Simulation summary

orthorhombic AlBP2 (Pmn2_1, orthorhombic) | SCAN+rVV10 (remark: doubtful: it includes the strain energy of another functional's geometry) | formation energy per atom: -0.37 eV atom⁻¹
monoclinic TaTi2SiGe5 (C2, monoclinic) | PET-OMAD-S (machine-learned potential) | formation energy per atom: -0.48 eV atom⁻¹
Ga2PBi (I-42d) | WC (remark: doubtful: it includes the strain energy of another functional's geometry) | formation energy per atom: -0.13 eV atom⁻¹
monoclinic La4N2O3 (C2/m, monoclinic) | HSE06 | formation energy per atom: -2.47 eV atom⁻¹
tetragonal GaAgMg2Se4 (I-42m, tetragonal) | PBEsol | formation energy per atom: -0.81 eV atom⁻¹
monoclinic Cd2Ca4AsPSb2 (Cm, monoclinic) | PBEsol | formation energy per atom: -0.87 eV atom⁻¹
rhombohedral Ir3Sc4 (R-3m, rhombohedral) | r2SCAN | formation energy per atom: -1.01 eV atom⁻¹
tetragonal GaRh2CaSi (P4/nmm, tetragonal) | PBEsol | formation energy per atom: -0.88 eV atom⁻¹
tetragonal Al2IrTi (I-4m2, tetragonal) | HSE06 (remark: doubtful: it includes the strain energy of another functional's geometry) | formation energy per atom: -0.76 eV atom⁻¹
hexagonal Al3PtNb2 (P6_3/mmc, hexagonal) | PET-MAD-S 1.6 (machine-learned potential) | formation energy per atom: -0.78 eV atom⁻¹
monoclinic Tl3Cs2Cl5 (C2/m, monoclinic) | HSE06 | formation energy per atom: -1.47 eV atom⁻¹
orthorhombic Ti2Ca2S3O3 (Fmm2, orthorhombic) | HSE06 | formation energy per atom: -2.43 eV atom⁻¹